KAuSe (Cmcm), 197Au Mössbauer spectrum by r2SCAN+rVV10 -> Au quadrupole splitting -5.05 mm/s, EFG tensor eigenvalue Vzz for Au -47.6 ×10²¹ V/m², EFG asymmetry (Au) 0.09
YbPo (Fm-3m) by HSE06 with spin–orbit coupling -> intrinsic σ/τ at 600 K 0.071 ×10¹⁸ per Ω m s, intrinsic σ/τ at 900 K 0.53 ×10¹⁸ per Ω m s
La3Fe2Si4 (C2/m) by r2SCAN -> Néel temperature 271 K
AgFeO4 (P-1) by r2SCAN+U -> net magnetic moment μ 0.0 μB/atom
PuOs2 (Fd-3m) by r2SCAN -> EFG tensor eigenvalue Vzz for Os -27.6 ×10²¹ V/m², EFG asymmetry (Os) 0.00, magnitude of e²qQ/h at the Os site 573 MHz, position of the highest-frequency peak in the osmium NQR spectrum 287 MHz
CrPd3 (I4/mmm) by r2SCAN with spin–orbit coupling -> μ_orb of Cr (spins ∥ [110]) 0.026 Bohr magnetons, μ_orb of Cr (spins ∥ [1 −1 0]) 0.020 Bohr magnetons
monolayer PtSeS stacked on monolayer PbFI by r2SCAN+rVV10 -> interface dipole energy 0.149 eV
BaIrZn2 (Cmcm) by r2SCAN -> EFG tensor eigenvalue Vzz for Ir 22.1 ×10²¹ V/m², EFG asymmetry (Ir) 0.17
MgGeAs2(001) (I-42d)/InAs(100) (F-43m) interface by r2SCAN+rVV10 (remark: not checked against measurements) -> barrier height for holes going from MgGeAs2 to InAs -0.22 eV
Be5Te3Se2 (I-4m2) by r2SCAN -> polaron-renormalized electron effective mass 0.48 mₑ
CaHgBr2 (R-3m) by r2SCAN+rVV10 -> magnitude of e²qQ/h at the Hg site 3.76 MHz, position of the highest-frequency peak in the mercury NQR spectrum 1.88 MHz
La3Mg3Ir2Au (P-62m) by r2SCAN -> EFG tensor eigenvalue Vzz for Ir 17.3 ×10²¹ V/m², EFG asymmetry (Ir) 0.00, magnitude of e²qQ/h at the Ir site 341 MHz, position of the highest-frequency peak in the iridium NQR spectrum 170 MHz
melt-quenched amorphous germanium-arsenic-selenium (36 at.% Ge, 26 at.% As and 38 at.% Se) by r2SCAN (remark: a learned potential made the glass) -> εs 15.215
La6MgCu (I4/mmm) by r2SCAN -> EFG asymmetry (Mg) 0.00, EFG asymmetry (Cu) 0.00
RbYO2 (R-3m), Cl on O's site, in the growth that favours it most by r2SCAN with HSE06 band edges (remark: further charges may be stable) -> formation energy with the Fermi level at midgap 1.52 eV
TiMn3 (C2/m) by r2SCAN -> hull distance 131 meV atom⁻¹